DFT results

* H interstitial in 4:2:3 (In:Ga:Zn) amorphous In-Ga-Zn oxide: r²SCAN (remark: a learned potential made the glass; not checked against measurements) site-to-site standard deviation of the minimum single-hop proton migration barrier to another O, q = +1 0.28 eV
* O vacancy filled by one H in amorphous In-Ga-Zn oxide, In:Ga:Zn atomic ratio 2:1:3: HSE06 (remark: a learned potential made the glass; not checked against measurements; in r2SCAN it would probably ionise first at some sites) site-to-site variation (standard deviation) of the lowest single-step migration energy, H moving among metals at charge +1 0.80 eV, std. dev. over sites of the lowest single-hop barrier, H from metal to hydroxyl, charge +1 0.33 eV
* O vacancy in low-density a-InGaZnO4 (density 5.24 g/cm³): HSE06 (remark: a learned potential made the glass; not checked against measurements) site-to-site spread (SD) of the lowest single-jump vacancy barrier, q = +2 0.30 eV
* single H trapped at an O vacancy in amorphous In–Zn–O with an In:Zn cation ratio of 1:5: r²SCAN (remark: a learned potential made the glass; not checked against measurements) site-to-site variation (standard deviation) of the lowest single-step migration energy, H moving among metals at charge +1 0.59 eV
* an O vacancy holding two H in amorphous Ga2O3: DD-PBE0 (remark: a learned potential made the glass; not checked against measurements) SD across sites of the minimum activation barrier for one-step recombination of two metal-bound H into H2 (charge state 0) 0.24 eV, site-to-site variation (standard deviation) of the lowest single-step migration energy, H moving among metals at charge 0 0.34 eV, s.d. among sites of the barrier for the easiest single hop taking two metal-bound hydrogen atoms to one metal-bound hydrogen atom and an OH group (defect charge 0) 0.36 eV
* V_O in a-In-Ga-Zn-O (In:Ga:Zn = 1:3:2): r²SCAN (remark: a learned potential made the glass; not checked against measurements) site-to-site spread (SD) of the lowest single-jump vacancy barrier, q = +2 0.34 eV
* a-In2O3 containing one V_O: r²SCAN (remark: a learned potential made the glass; not checked against measurements) site-to-site spread (SD) of the lowest single-jump vacancy barrier, q = +2 0.29 eV